{"compound": "InRh3Te2S3", "space_group": "Pca21, no. 29", "method": "r2SCAN+rVV10", "computed band gap Eg [eV]": 0.00}
{"compound": "CaPd2Ga2", "space_group": "P4/nmm", "system": "(101) surface", "method": "r2SCAN", "surface energy per unit area [J m⁻²]": 1.16}